Simulation summary

We ran r2SCAN meta-GGA on F_Te-V_Cd in zincblende CdTe in F-43m (charge state +1) and found that its Cd Bader charge (mean of 2 atoms, 3.0 Å from defect centre) is 0.82 e, its Bader charge on a single Te atom at 3.7 Å from the defect centre is -0.54 e, its Te Bader charge (mean of 2 atoms, 3.8 Å from defect centre) is -0.29 e, its Bader charge on a single Cd atom at 4.0 Å from the defect centre is 0.59 e, its Te Bader charge (mean of 4 atoms, 4.5 Å from defect centre) is -0.59 e and its Te Bader charge (mean of 2 atoms, 5.2 Å from defect centre) is -0.59 e.
We ran r2SCAN meta-GGA on Cd diffusion via vacancies in NiAl in Pm-3m (substituting for Ni, as a complex with a vacant Ni site) and found that its Bader charge on Cd in the most stable configuration is -1.07 e, its μ(Cd) in the lowest-energy state is 0 Bohr magnetons, its defect relaxation volume in the ground state is 8.2 Å^3, its shortest Cd–Al interatomic distance in the most stable configuration is 2.61 Å and its shortest Cd–Ni interatomic distance in the most stable configuration is 2.82 Å.